Calculated properties

formula & symmetry & functional & E$_{form}$ [eV/atom] \\
\hline
Dion–Jacobson layered perovskite CsBa$_{2}$Ta$_{3}$O$_{10}$ & - & PBE & -2.9 \\
IrTeBr & C2/m & r2SCAN+D4 & -0.3 \\
Na$_{3}$MnF$_{6}$ & P2$_{1}$/c, No. 14 & r2SCAN+U+rVV10 & -3.0 \\
Sn$_{2}$IF$_{3}$ & Cmcm, No. 63 & r2SCAN+rVV10 & -2.0 \\
LiTiIrPd & F-43m & r2SCAN & -0.7 \\
Co$_{3}$GeSi$_{2}$ & P3, No. 143 & r2SCAN & -0.3 \\
schreibersite (Fe$_{2}$NiP) & - & PBE & -0.4 \\
C15 GdCo$_{2}$ & - & r2SCAN & -0.1 \\